crystal & case & theory & remark & EB(Ge 3d5/2) (adsorbate-free surface E_vac = 0, calibrated to one experimental line) [eV] & Ge 3d5/2 chemical shift referenced to the substrate's own Ge 3d5/2 line [eV] & ΔBE_initial(Ge 3d5/2) vs. substrate peak [eV] & relaxation contribution to the Ge 3d5/2 chemical shift with respect to the substrate peak [eV] \\
\hline
H/Ge(100)-(2×1) (1 ML, one H per dimer atom) & surface Ge atom (bonded to 3 Ge, and to Al of the adsorbate; 0.1 Å above the adsorbate-free surface's top heavy atom) beside the adsorbed product of the step Ge-H* + AlMe3 → Ge-AlMe2* + CH4, adsorbate coverage of 0.78 per nm² & r2SCAN ΔSCF on r2SCAN+rVV10 geometries & its lab check passed, but had no case like this; a 3p hole stands in for the 3d one; the product may have lower forms & 33.40 & -0.25 & -0.32 & 0.07 \\